- strontium trisulfide (SrS₃) (space group P4̄2₁m), (100) surface, 6.7 Å slab: r2SCAN meta-GGA EA 3.89 eV
- (001) IrNi surface (space group I4₁/amd), 5.6 Å slab: SevenNet-0 (machine-learned potential) surface energy γ 2.65 J m-2
- Pt₂CuAl (space group P4/mmm), Li_Pt, site fraction 1/16: DFT (PBEsol) near-Fermi-level density of states (DOS, window half-width ≈ 0.4 eV) 0.210 states/eV per atom
- antifluorite dimagnesium carbide, Y_Mg, site fraction 1/32: r²SCANh theoretical highest occupied to lowest unoccupied eigenvalue gap 0.000 eV